First-principles data

IrRu₇ in Fm3̄m, no. 225 (on the lattice of IrNi7) was studied in PBEsol+DMFT, where its highest long-lived on-site d-electron moment in the paramagnetic (PM) phase equals 0.078 Bohr magnetons, its largest instantaneous d-shell magnetic moment equals 1.531 Bohr magnetons and its quasiparticle mass renormalization equals 1.127. Within PBEsol+DMFT, CoPdNi₃ in Imm2, no. 44 (+2.4% uniaxial strain along [001], other dimensions held) is found to have a highest long-lived on-site d-electron moment in the paramagnetic (PM) phase of 1.577 Bohr magnetons, a largest instantaneous d-shell magnetic moment of 1.870 Bohr magnetons and a quasiparticle mass renormalization of 3.432. Within PBEsol+DMFT, Mn₂CoSn in F4̄3m, no. 216 (at 15 GPa) is found to have a highest long-lived on-site d-electron moment in the paramagnetic (PM) phase of 3.271 Bohr magnetons and a largest instantaneous d-shell magnetic moment of 3.482 Bohr magnetons. L10 NiFe in P4/mmm (+1.12% shear strain between [100] and [001]) was studied in PBEsol+DMFT, where its highest long-lived on-site d-electron moment in the paramagnetic (PM) phase equals 2.066 Bohr magnetons and its largest instantaneous d-shell magnetic moment equals 2.495 Bohr magnetons. ordered Hf₀.₅Zr₀.₅Fe₂ in F4̄3m, no. 216 (+2% uniaxial strain along [001]) was studied in PBEsol+DMFT, where its highest long-lived on-site d-electron moment in the paramagnetic (PM) phase equals 0.775 Bohr magnetons, its largest instantaneous d-shell magnetic moment equals 1.953 Bohr magnetons and its quasiparticle mass renormalization equals 1.941. Within PBEsol+DMFT, Mn₂Co₃NiAu₂N in Fmm2, no. 42 (-2.25% biaxial strain in the (001) plane) is found to have a highest long-lived on-site d-electron moment in the paramagnetic (PM) phase of 3.518 Bohr magnetons and a largest instantaneous d-shell magnetic moment of 3.691 Bohr magnetons. Within PBEsol+DMFT, Mo₂VSe₆ in C2/m, no. 12 is found to have a highest long-lived on-site d-electron moment in the paramagnetic (PM) phase of 0.633 Bohr magnetons, a largest instantaneous d-shell magnetic moment of 1.877 Bohr magnetons and a quasiparticle mass renormalization of 1.481. FeCoSi in Pnma was studied in PBEsol+DMFT, where its highest long-lived on-site d-electron moment in the paramagnetic (PM) phase equals 0.779 Bohr magnetons, its largest instantaneous d-shell magnetic moment equals 1.852 Bohr magnetons and its quasiparticle mass renormalization equals 1.794. CoPtNi₃Al₅ in I4/mmm, no. 139 was studied in PBEsol+DMFT, where its highest long-lived on-site d-electron moment in the paramagnetic (PM) phase equals 0.375 Bohr magnetons, its largest instantaneous d-shell magnetic moment equals 1.354 Bohr magnetons and its quasiparticle mass renormalization equals 1.335. CaTaNbIr₃ in I4/mmm, no. 139 was studied in PBEsol+DMFT, where its highest long-lived on-site d-electron moment in the paramagnetic (PM) phase equals 0.142 Bohr magnetons, its largest instantaneous d-shell magnetic moment equals 1.714 Bohr magnetons and its quasiparticle mass renormalization equals 1.039. Hf3Mn4Al in R-3m was studied in PBEsol+DMFT, where its highest long-lived on-site d-electron moment in the paramagnetic (PM) phase equals 2.257 Bohr magnetons and its largest instantaneous d-shell magnetic moment equals 2.810 Bohr magnetons. MnCo₄In₃ in R3̄m, no. 166 (+1.5% biaxial strain in the (0001) plane, other dimensions held) was studied in PBEsol+DMFT, where its highest long-lived on-site d-electron moment in the paramagnetic (PM) phase equals 3.649 Bohr magnetons and its largest instantaneous d-shell magnetic moment equals 3.788 Bohr magnetons. Within PBEsol+DMFT, CaNiSi₂ in P6₃/mmc, no. 194 (-1% uniaxial strain along [0001]) is found to have a highest long-lived on-site d-electron moment in the paramagnetic (PM) phase of 0.029 Bohr magnetons, a largest instantaneous d-shell magnetic moment of 0.935 Bohr magnetons and a quasiparticle mass renormalization of 1.041. Within PBEsol+DMFT, CoNiInSb in Pmma is found to have a highest long-lived on-site d-electron moment in the paramagnetic (PM) phase of 0.500 Bohr magnetons, a largest instantaneous d-shell magnetic moment of 1.439 Bohr magnetons and a quasiparticle mass renormalization of 1.819. Ru₂IrO₆ in P3̄m1, no. 164 (+0.8% biaxial strain in the (0001) plane) was studied in PBEsol+DMFT, where its highest long-lived on-site d-electron moment in the paramagnetic (PM) phase equals 0.119 Bohr magnetons, its largest instantaneous d-shell magnetic moment equals 1.279 Bohr magnetons and its quasiparticle mass renormalization equals 1.088. ordered Zr₀.₅Ti₀.₅SeTe in P3m1, no. 156 (at 1.5 GPa) was studied in PBEsol+DMFT, where its highest long-lived on-site d-electron moment in the paramagnetic (PM) phase equals 0.078 Bohr magnetons, its largest instantaneous d-shell magnetic moment equals 1.502 Bohr magnetons and its quasiparticle mass renormalization equals 1.091. Within PBEsol+DMFT, TiAlO₃ in Pnma, no. 62 (+1.5% uniaxial strain along [010]) is found to have a highest long-lived on-site d-electron moment in the paramagnetic (PM) phase of 0.971 Bohr magnetons and a largest instantaneous d-shell magnetic moment of 1.319 Bohr magnetons. Within PBEsol+DMFT, tetragonal MoB is found to have a highest long-lived on-site d-electron moment in the paramagnetic (PM) phase of 0.037 Bohr magnetons, a largest instantaneous d-shell magnetic moment of 1.716 Bohr magnetons and a quasiparticle mass renormalization of 1.079. wurtzite MnS was studied in PBEsol+DMFT (remark: not the ground state), where its highest long-lived on-site d-electron moment in the paramagnetic (PM) phase equals 4.459 Bohr magnetons and its largest instantaneous d-shell magnetic moment equals 4.508 Bohr magnetons. HfTi₂Se₆ in C2/m, no. 12 (-2.4% biaxial strain in the (001) plane) was studied in PBEsol+DMFT, where its highest long-lived on-site d-electron moment in the paramagnetic (PM) phase equals 0.060 Bohr magnetons, its largest instantaneous d-shell magnetic moment equals 1.478 Bohr magnetons and its quasiparticle mass renormalization equals 1.112. Within PBEsol+DMFT, ScCoF₆ in R3̄, no. 148 (on the lattice of TlCoF6) is found to have a highest long-lived on-site d-electron moment in the paramagnetic (PM) phase of 3.818 Bohr magnetons and a largest instantaneous d-shell magnetic moment of 3.840 Bohr magnetons. V₂Se in P4/nmm, no. 129 (+2.4% uniaxial strain along [001], other dimensions held) was studied in PBEsol+DMFT, where its highest long-lived on-site d-electron moment in the paramagnetic (PM) phase equals 0.274 Bohr magnetons, its largest instantaneous d-shell magnetic moment equals 1.909 Bohr magnetons and its quasiparticle mass renormalization equals 1.313. SrMnHgGa2 in P4/mmm was studied in PBEsol+DMFT, where its highest long-lived on-site d-electron moment in the paramagnetic (PM) phase equals 1.447 Bohr magnetons, its largest instantaneous d-shell magnetic moment equals 2.400 Bohr magnetons and its quasiparticle mass renormalization equals 3.308. Within PBEsol+DMFT, FePt₂Co₆ in C2/m, no. 12 is found to have a highest long-lived on-site d-electron moment in the paramagnetic (PM) phase of 2.130 Bohr magnetons and a largest instantaneous d-shell magnetic moment of 2.560 Bohr magnetons. Within PBEsol+DMFT, Ti2Cr2C3 in R-3m (on the lattice of Ti2Mo2C3) is found to have a highest long-lived on-site d-electron moment in the paramagnetic (PM) phase of 1.130 Bohr magnetons, a largest instantaneous d-shell magnetic moment of 2.198 Bohr magnetons and a quasiparticle mass renormalization of 1.898. RuI₃ in P6₃/mcm, no. 193 (+3% shear strain between [0001] and [1-100]) was studied in PBEsol+DMFT, where its highest long-lived on-site d-electron moment in the paramagnetic (PM) phase equals 0.369 Bohr magnetons, its largest instantaneous d-shell magnetic moment equals 1.457 Bohr magnetons and its quasiparticle mass renormalization equals 1.298. Within PBEsol+DMFT, Mn2Fe3Pd2 in I4mm is found to have a highest long-lived on-site d-electron moment in the paramagnetic (PM) phase of 3.347 Bohr magnetons and a largest instantaneous d-shell magnetic moment of 3.557 Bohr magnetons. Fe₄PtMn₄ in I4/mmm, no. 139 was studied in PBEsol+DMFT, where its highest long-lived on-site d-electron moment in the paramagnetic (PM) phase equals 3.562 Bohr magnetons and its largest instantaneous d-shell magnetic moment equals 3.726 Bohr magnetons. güggenite (MgCu₂O₃) (+2.25% shear strain between [001] and [010]) was studied in PBEsol+DMFT, where its highest long-lived on-site d-electron moment in the paramagnetic (PM) phase equals 0.856 Bohr magnetons and its largest instantaneous d-shell magnetic moment equals 0.937 Bohr magnetons. Ta₂TiSi₃C₆ in P3m1, no. 156 was studied in PBEsol+DMFT, where its highest long-lived on-site d-electron moment in the paramagnetic (PM) phase equals 0.102 Bohr magnetons, its largest instantaneous d-shell magnetic moment equals 1.464 Bohr magnetons and its quasiparticle mass renormalization equals 1.023. Within PBEsol+DMFT, Fe3Co2PtNi2 in Fmmm is found to have a highest long-lived on-site d-electron moment in the paramagnetic (PM) phase of 2.331 Bohr magnetons and a largest instantaneous d-shell magnetic moment of 2.637 Bohr magnetons. Mn₆CN₂ in P3̄1m, no. 162 (at 5 GPa) was studied in PBEsol+DMFT, where its highest long-lived on-site d-electron moment in the paramagnetic (PM) phase equals 1.403 Bohr magnetons, its largest instantaneous d-shell magnetic moment equals 2.399 Bohr magnetons and its quasiparticle mass renormalization equals 3.093.